Calculated properties

Within DFT (PBEsol), Ta at the (112̄1)[11̄00] symmetric tilt grain boundary in hcp Ru (1.19 at/nm² of solute) (remark: the same calculation in r2SCAN missed its lab check) is found to have a segregation energy from its most stable site in bulk Ru (negative if bound) (most stable site) of -0.34 eV.
Within RPBE//r²SCAN+rVV10, the etch step (*Si)2(*SiF)SiF + ClF(g) → (*Si)(*SiF)SiF2 + *SiCl (ClF breaking the Si-Si back bond) on Si(100)-2×1 with the dangling bond of every dimer atom saturated by one F (simulation box with 1.18 nm² in-plane area) (remark: not checked against measurements) is found to have an adsorption energy before reaction (negative if bound) of 0.18 eV and a reaction energy (from the separated reactants to the product) of -2.87 eV.
Within HSE06 ΔSCF, a Si atom (bonded to 4 O at 1.60 to 1.65 Å; 2.5 Å into the amorphous SiO2 from the Si/SiO2 interface at the channel's lower face) in a stack of HfO₂/SiO₂ on a (001)-oriented silicon substrate (remark: atoms' shifts narrowly missed their lab check; one small model of the interface; the frozen core made Si's shifts 12% too large in test molecules; includes this model's interface dipole) is found to have a core-level Si 2p binding-energy shift (relative to the mean line inside the Si) of 3.16 eV.
Within RPBE//r²SCAN+rVV10, the reaction Hf* + 4 F* + 4 CH4(g) → Hf vacancy + Hf(CH3)4(g) + 4 HF(g) at a top Hf atom (originally bonded to 6 F) on amorphous HfF₄ model (periodic surface cell, 1.39 nm² in area) (remark: r2SCAN+rVV10 missed its lab check on which materials etch; one site of one small amorphous model) is found to have an overall reaction energy per atom removed of 10.27 eV.